Simulation summary

Q: What does r2SCAN+rVV10 give for Cu2HgSnSe3S (space group Cm)?
A: The rigidity modulus is 21 GPa and the tensile modulus is 58 GPa.

Q: What does r2SCAN give for Tb3Al2 (space group P42/mnm)?
A: The rigidity modulus is 38 GPa and the tensile modulus is 95 GPa.

Task: estimate the r2SCAN result for Mn3Ge (space group P4_2/n, no. 86).
Answer: rigidity modulus 51 GPa and tensile modulus 124 GPa

Task: estimate the r2SCAN+rVV10 result for Ag5LaBa2Se6 (space group C2/m, no. 12).
Answer: rigidity modulus 21 GPa and tensile modulus 55 GPa